Simulation summary

μ-Nb₆Co₇ was studied in r2SCAN, where its mean Bader charge (Nb) equals 0.67 e and its mean Bader charge (Co) equals -0.57 e.
Au₅Si₂Bi₂ (space group P-1, no. 2) was studied in r2SCAN, where its nearest neighbours (Au–Si) equals 2.40 Å and its nearest neighbours (Au–Bi) equals 3.06 Å.
Within r2SCAN, Ra₃SrTe₄ (space group Cmmm, no. 65) is found to have a r2SCAN gap without the coupling of 2.15 eV.
SrMnAgP (space group P4/nmm, no. 129) was studied in r2SCAN (remark: metallic, and in good metals electrons carry most of the heat), where its bulk over shear modulus equals 2.09, its longitudinal sound speed equals 3.94 km/s, its transverse sound speed equals 2.13 km/s, its mean sound speed equals 2.37 km/s, its Debye temperature equals 252 K and its minimum lattice thermal conductivity equals 0.58 W/(m K).